* tetragonal Rb3Mn2I2Br5 (I4/mmm, no. 139): HSE06 hybrid DFT calculated minimum vertical gap between the valence and conduction bands 4.29 eV, calculated SOC-corrected band gap 3.99 eV
* trigonal Rb3Bi2PaO9 (P-3m1, no. 164): r²SCAN shifted to the HSE06 gap index of refraction at 589 nm for light polarized perpendicular to the c-axis 2.35, refractive index along the c axis at 589 nm 2.56
* Cs3Mg2HgCl9 (P-3m1): r²SCAN+rVV10 m*_DOS (electrons) 0.40 m_e, Nc at 300 K 6.5e+18 cm⁻³, energy separation to the next conduction band 3.71 eV, effective mass of a hole (m*h) 2.7 m_e, mh* (DOS) 10 m_e, VB effective density of states at 300 K 8.2e+20 cm⁻³
* rhombohedral K3Tl3MnO8 (R-3m, no. 166): r2SCAN meta-GGA in-plane (ab) hole effective mass 1.6 m_e, hole effective mass along c 5.8 m_e